DFT results

When NdSeF [P4/nmm] is calculated with r2SCAN, the density is 6.87 g/cm³ and the energy above competing phases is -10 meV/atom.
When Hf2ZrSiO8 [I-42m] is calculated with r2SCAN, the net moment is 0.00 μB/atom.
We ran r2SCAN on SrAg2In5 [Immm] and found that its energy of formation is -0.27 eV/atom.
We ran HSE06 on BaSi6ON8 [Imm2] and found that its volume is 11.9 Å³/atom.
We ran r2SCAN+rVV10 on a Ba3Sn2(100) slab [P4/mbm] and found that its work function is 2.28 eV.
We ran phonons at Γ and the response to a field (r2SCAN+rVV10) on PbAl2Te4 [P4/nbm] and found that its polar phonon's effective energy is 11 meV.
When thorium sesquiselenide (Th2Se3) [Pnma] is calculated with r2SCAN, the calculated band gap is 0.00 eV.
When Sn2O3 [R-3] is calculated with r2SCAN+rVV10, the free path beyond which half of the heat is carried at 300 K by the Boltzmann equation in r2SCAN is 186.8 nm, the mean lattice thermal conductivity with one isotope of each element at 300 K by the Boltzmann equation in r2SCAN is 20.02 W/(m K) and the share of the heat-carrying phonons' scattering that is by four-phonon collisions at 300 K by the Boltzmann equation in r2SCAN is 4.0 %.
When a CaCu4In(331) slab [F-43m] is calculated with r2SCAN, the surface energy is 1.29 J/m2.
We ran r2SCAN+rVV10 on MgBeSn2P4 [I-4] and found that its volume is 22.1 Å³/atom.
We ran a thermal average over PBEsol's bands (fitted to HSE06's) on YAlN2 [Pmc2_1] and found that its electrons' conductivity mass on HSE06's bands is 0.331 mₑ.
We ran HSE06 on SrAgO2 [C2/m] and found that its volume is 15.5 Å³/atom.
When nickel trialuminide (NiAl3) [Pnma] is calculated with linear response in r2SCAN, the electron-phonon coupling λ is 0.32.
We ran r2SCAN on Y3Co4 [C2/m] and found that its shear modulus is 24 GPa and its Young's modulus is 65 GPa.
When the (100) surface of NaAu2Ga [Pnma] is calculated with r2SCAN, the surface energy is 0.62 J/m2.
We ran the Bethe-Salpeter equation for an X-ray absorption spectrum (on r2SCAN's bands) on CdGa4P4S [R3m] and found that its cross-section at the first peak of the S K edge by the Bethe-Salpeter equation is 0.30 Mb.
When the (01-18) surface of HgCdTeSe [R3m] is calculated with r2SCAN+rVV10, the surface energy is 0.32 J/m2.
When Ba8Fe8O21 [P1] is calculated with r2SCAN+U, the bulk modulus is 102 GPa.
When Y6AlSi2 [P-62m] is calculated with r2SCAN, the energy of formation is -0.53 eV/atom.
When BaCu2O2 [I4_1/amd] is calculated with PBE0, the static permittivity is 14.2.
We ran r2SCANh on Zn2ScSbO6 [R3] and found that its calculated band gap is 4.37 eV.
When Zn2SiTe4 [I-4] is calculated with HSE06, the calculated least direct gap is 1.78 eV.
When Sr3Pd2P3 [Cmcm] is calculated with r2SCAN, the mean ε2 of the transitions between bands from 800 to 2500 nm is 5.2, the mean absorption of a small sphere in water from 700 to 1350 nm is 6.9 μm² per μm³ and the mean absorption of a small sphere in water from 400 to 700 nm is 13.0 μm² per μm³.
We ran r2SCAN on RhO2 [Pa-3] and found that its net moment is 0.27 μB/atom.
We ran Boltzmann equation in r2SCAN+rVV10 on ordered ZnTe0.5Se0.5 [R3m] and found that its share of the lattice thermal conductivity that is tunnelling between modes at 300 K by the Boltzmann equation in r2SCAN is 1.00 %, its ratio of the best direction's lattice thermal conductivity to the worst's at 300 K by the Boltzmann equation in r2SCAN is 1.06, its lattice thermal conductivity in its worst direction at 300 K by the Boltzmann equation in r2SCAN is 11.53 W/(m K), its mean width of the phonons, as a share of their frequency, at 300 K by the Boltzmann equation in r2SCAN is 1.10 % and its mean lattice thermal conductivity in r2SCAN with dispersion forces at 300 K is 12.0 W/(m K).
When CaGdPd2As2 [Pmn2_1] is calculated with r2SCAN, the volume is 19.7 Å³/atom.
When Hf2GaN [P63/mmc] is calculated with r2SCAN+rVV10, the energy of formation is -1.27 eV/atom.
When the (150) surface of Hf3CSb [Cmcm] is calculated with r2SCAN, the surface energy is 1.64 J/m2.
We ran revTPSS on PtAg7 [Fm-3m] and found that its density is 12.09 g/cm³ and its states at Fermi level is 0.21 per eV per atom.
When ilmenite cadmium metastannate (wavelength: 405, thickness: 400, diameter: 20, bias: 0.8, gap: HSE06, bands: semilocal, shift: 0.08) is calculated with HSE06, with r2SCAN's spin-orbit correction and a shift set by hand (remark: with an input set by hand), the calculated band gap in the photodiode is 2.87 eV.
When Na2Zr(OH)6 [R-3] is calculated with HSE06, the calculated band gap is 6.63 eV.
When ordered HgSe0.5S0.5 [P-4m2] is calculated with r2SCAN, with independent particles, the film's extinction coefficient k at 365 nm is 1.23 and the film's refractive index n at 365 nm is 2.37.